Calculations on the reaction RuCp2 → Ru(C5H5)* + C5H5* (RuCp2 = bis(cyclopentadienyl)ruthenium) on bare amorphous HfO2 (1.19 nm² cell, gas at 10 Pa) with transition-state theory on optB88-vdW//r²SCAN+rVV10 (remark: r2SCAN+rVV10 missed its lab check on sticking probabilities; an approximate top, which may be no true saddle; one patch of a glass that a learned potential made) yield a kB T² d ln k/dT for the reaction from the adsorbed state at 250 °C of 1.64 eV, a log10 of the surface reaction rate constant relative to the adsorbed state, k in s⁻¹, T = 250 °C of -2.8, a log10(k_−1/s⁻¹) for the reverse step at 250 °C of 1.3 and a base-10 logarithm of the per-site forward rate in s⁻¹ at 250 °C, assuming no reverse reaction of -5.5.
With transition-state theory on rev-vdW-DF2//r²SCAN+rVV10, we obtain for the reaction O-H* + Ru(tmm)(CO)3 → O-Ru(CO)3(tmm·H)* (Ru(tmm)(CO)3 = tricarbonyl(trimethylenemethane)ruthenium) at a full inhibitor layer of 3-hexyne (bound by hexyne + H* → C6H11*; 3.1 per nm²) on TiN(111), with a full layer of O in the places of the next N, and H on one O in three (1.62 nm² cell, gas at 10 Pa) (remark: not checked against measurements; a structure isn't fully relaxed; from a constrained structure, not a true saddle; other bonds change too; with estimated vibrations) a kB T² d ln k/dT for the reaction from the adsorbed state at 250 °C of 3.47 eV, a log10 of the surface reaction rate constant relative to the adsorbed state, k in s⁻¹, T = 250 °C of -20.1 and a lg of the reactive collision probability at the surface at 250 °C of -35.4.
With transition-state theory on HSE06-D3(BJ)//r²SCAN+rVV10, we obtain for the reaction Mo(PhEt)2 → Mo(PhEt)* + PhEt (Mo(PhEt)2 = bis(ethylbenzene)molybdenum) on α-cristobalite SiO2(101) with 4.9 Cl per nm² (1.63 nm² cell, gas at 10 Pa) (remark: r2SCAN+rVV10 missed its lab check on sticking probabilities; a higher saddle may lie on the way; a lower path may exist; an upper limit) a kB T² d ln k/dT for the reaction from the adsorbed state at 250 °C of 2.55 eV, a log10 of the surface reaction rate constant relative to the adsorbed state, k in s⁻¹, T = 250 °C of -11.1 and a lg of the reactive collision probability at the surface at 250 °C of -23.1.
With transition-state theory on rev-vdW-DF2//r²SCAN+rVV10, we obtain for the reaction C8H10N* + H2O → PhNMe2 + OH* at a full inhibitor layer of N,N-dimethylaniline (bound by PhNMe2 → C8H10N* + ½ H2; 1.9 per nm²) on bare Ru(0001) (1.57 nm² cell, gas at 10 Pa) (remark: r2SCAN+rVV10 missed its lab check on layers' densities and losses; a higher saddle may lie on the way) a kB T² d ln k/dT for the reaction from the adsorbed state at 250 °C of 0.95 eV, a log10 of the surface reaction rate constant relative to the adsorbed state, k in s⁻¹, T = 250 °C of 1.2, a log10(k_−1/s⁻¹) for the reverse step at 250 °C of 3.0 and a lg of the reactive collision probability at the surface at 250 °C of -10.5.
With transition-state theory on r²SCAN+rVV10, we obtain for the reaction Ru(tmm)(CO)3 → C7H5O3Ru* + H* (by C-H scission; Ru(tmm)(CO)3 = tricarbonyl(trimethylenemethane)ruthenium) at a full inhibitor layer of butanethiol (bound by BuSH → C4H9S* + ½ H2; 6.1 per nm²), less one molecule per cell, on clean (110) facet of W (1.48 nm² cell, gas at 10 Pa) (remark: not checked against measurements; the reference layer relaxed to a lower form; with estimated vibrations) a kB T² d ln k/dT for the reaction from the adsorbed state at 250 °C of 1.42 eV, a lg(A/s⁻¹) for the forward reaction of the adsorbed reactant, T = 250 °C of 10.3, a log10 of the surface reaction rate constant relative to the adsorbed state, k in s⁻¹, T = 250 °C of -3.4, a log10(k_−1/s⁻¹) for the reverse step at 250 °C of 2.7 and a lg of the reactive collision probability at the surface at 250 °C of -16.4.
Calculations on the reaction AlH3(NMe3) → AlH3* + NMe3* (AlH3(NMe3) = trihydrido(trimethylamine)aluminium) at a full inhibitor layer of butanethiol (bound by BuSH → C4H9S* + ½ H2; 6.1 per nm²) on clean (111) facet of Cu (1.48 nm² cell, gas at 10 Pa) with transition-state theory on r²SCAN+rVV10 (remark: not checked against measurements; a higher saddle may lie on the way; an unconfirmed saddle; includes a rearrangement of the surface; other bonds change too; the inhibitors move aside, over an unknown barrier; with estimated vibrations) yield a kB T² d ln k/dT for the reaction from the adsorbed state at 250 °C of 2.14 eV, a lg(A/s⁻¹) for the forward reaction of the adsorbed reactant, T = 250 °C of 12.3, a log10 of the surface reaction rate constant relative to the adsorbed state, k in s⁻¹, T = 250 °C of -8.3, a log10(k_−1/s⁻¹) for the reverse step at 250 °C of -8.4 and a lg of the reactive collision probability at the surface at 250 °C of -23.4.